DFT results

optPBE-vdW run on HfPbSe3 (P-1) (remark: doubtful: the gap is so narrow that the bands may be inverted) finished: effective mass of electrons = 0.31 mₑ
DFT-PBEsol run on SrCF (C2/m) finished: effective mass of electrons = 0.88 mₑ
DFT-r2SCAN run on S2SnTe2Ti (C2) finished: effective mass of electrons = 1.04 mₑ
r2SCAN+D3(BJ)-ATM run on BLiO3Zn (P-1) finished: effective mass of electrons = 0.52 mₑ
PBEsol+SOC run on BiFTe (P63mc) finished: effective mass of electrons = 0.28 mₑ
MS-B86bl run on Cd3Zn3S2Se4 (P3m1) finished: effective mass of electrons = 0.12 mₑ
DFT-r2SCAN run on AsAuBaCa (F-43m) finished: effective mass of electrons = 0.16 mₑ
HISS run on Br4Cs2I2Te (I4/mmm) finished: effective mass of electrons = 0.38 mₑ